{"formula": "triclinic Be4La2YScO10", "sg": "P1, #1", "xc": "HSEsol", "remark": "doubtful: it includes the strain energy of another functional's geometry", "mixing enthalpy with respect to Cc Be2LaYO5 and Cc Be2LaScO5 [meV per atom]": 9.989}